DFT results

- Ba<sub>2</sub>PN<sub>3</sub> [Cmce, #64]: DFT (r2SCAN) shear modulus 40 GPa, Young's modulus 105 GPa
- Ta2Nb2Ru [R-3m]: DFT (r2SCAN) shear modulus 87 GPa, Young's modulus 232 GPa
- AlRuNd<sub>4</sub> [F-43m, #216]: r²SCAN+rVV10 shear modulus 27 GPa, Young's modulus 70 GPa
- Zr3SnO8 [P-43m]: DFT (r2SCAN) shear modulus 45 GPa, Young's modulus 126 GPa
- SrZnSe<sub>2</sub>O<sub>6</sub> [P2<sub>1</sub>/c, #14]: DFT (r2SCAN) shear modulus 19 GPa, Young's modulus 47 GPa
- bismuth diselenide [R-3m, #166]: r²SCAN+D4 shear modulus 9 GPa, Young's modulus 26 GPa
- MgBe2Se3 [Cc]: r²SCAN+rVV10 shear modulus 35 GPa, Young's modulus 91 GPa
- Cr<sub>3</sub>KS<sub>5</sub> [C2/m, #12]: DFT (r2SCAN) shear modulus 38 GPa, Young's modulus 93 GPa
- magnesium orthovanadate [Cmce, #64]: r²SCAN+U shear modulus 71 GPa, Young's modulus 178 GPa
- CuBi<sub>8</sub>Si<sub>7</sub>O<sub>28</sub> [P1, #1]: DFT (r2SCAN) shear modulus 38 GPa, Young's modulus 98 GPa
- IrMo<sub>3</sub>Ta<sub>4</sub> [Pmmm, #47]: DFT (r2SCAN) shear modulus 103 GPa, Young's modulus 272 GPa
- VBaCsSe<sub>4</sub> [P2<sub>1</sub>/m, #11]: r²SCAN+rVV10 shear modulus 10 GPa, Young's modulus 25 GPa